Simulation summary

Task: estimate the AM05 result for hcp Ag (biaxially strained by +1.5% in the (0001) plane).
Answer: average DOS within approximately ±0.2 eV of the Fermi level 0.297 states/eV per atom and mean magnitude of the group velocity on the Fermi surface 12.99 10⁵ m/s

Q: What does r²SCAN give for InB2N2P in Imm2?
A: The average DOS within approximately ±0.2 eV of the Fermi level is 0.080 states/eV per atom.

Q: What does LDA give for Cr2SeTe in P4mm?
A: The average DOS within approximately ±0.2 eV of the Fermi level is 0.958 states/eV per atom, the mean magnitude of the group velocity on the Fermi surface is 2.098 10⁵ m/s, the spin polarisation in the vicinity of the Fermi level is 32.44 % and the largest on-site spin moment is 0.238 μB.

Task: estimate the r²SCAN result for A15 V$_{3}$Rh (remark: doubtful).
Answer: average DOS within approximately ±0.2 eV of the Fermi level 0.666 states/eV per atom

Task: estimate the GGA-PBEsol result for PtGa in P213.
Answer: average DOS within approximately ±0.2 eV of the Fermi level 0.224 states/eV per atom

Q: What does GGA-PBEsol give for PdTe2 in P-3m1 (+1.6% biaxial strain in the (0001) plane, other dimensions held)?
A: The average DOS within approximately ±0.2 eV of the Fermi level is 0.468 states/eV per atom, the mean magnitude of the group velocity on the Fermi surface is 6.771 10⁵ m/s, the strain energy per atom is 6.669 meV atom⁻¹ and the average in-plane stress (σ$_{xx}$ + σ$_{yy}$)/2 (tensile > 0) is 2.704 GPa.

Task: estimate the PW91 result for TiMoIr3Co3 in P-4m2 (-1% biaxial strain in the (001) plane).
Answer: average DOS within approximately ±0.2 eV of the Fermi level 0.642 states/eV per atom

Q: What does LDA give for tetragonal palladium gold silver antimonide (PdAu$_{2}$Ag$_{2}$Sb) in P-4m2 (+3% shear deformation between [110] and [001])?
A: The average DOS within approximately ±0.2 eV of the Fermi level is 0.418 states/eV per atom, the strain energy per atom is 1.259 meV atom⁻¹ and the stress in shear is 0.727 GPa.

Q: What does LDA give for AgAuO in P4/mmm (at 2.5 GPa)?
A: The average DOS within approximately ±0.2 eV of the Fermi level is 0.234 states/eV per atom and the mean magnitude of the group velocity on the Fermi surface is 7.749 10⁵ m/s.

Task: estimate the GGA-PBE result for monoclinic Ge$_{9}$C in Cm.
Answer: average DOS within approximately ±0.2 eV of the Fermi level 0.070 states/eV per atom

Task: estimate the optB88-vdW result for ZnGeSi₂N₄ in I4̄ (-2% [001] uniaxial strain) (remark: doubtful).
Answer: average DOS within approximately ±0.2 eV of the Fermi level 0.056 states/eV per atom

Q: What does LDA give for γ-MoC in P-6m2 (+1% uniaxial strain along [0001])?
A: The average DOS within approximately ±0.2 eV of the Fermi level is 0.210 states/eV per atom, the mean magnitude of the group velocity on the Fermi surface is 5.626 10⁵ m/s, the strain energy per atom is 2.413 meV atom⁻¹ and the applied uniaxial stress (σ > 0 for tension) is 8.359 GPa.